DFT results

Calculations on the calcium nickel rhodium arsenide Ca3Ni2Rh2As4 [P-3m1] with r²SCAN yield a L* of 75, a CIELAB a* of -10, a CIELAB b* (+ yellow, − blue) of 7 and a CIELAB chroma C* of 12.